Computed values

| Crystal | Space group | Method | Formation energy per atom [eV/atom] |
|---|---|---|---|
| LaBi3Ge3Se3S9 | R3c, No. 161 | r2SCAN | -0.66 |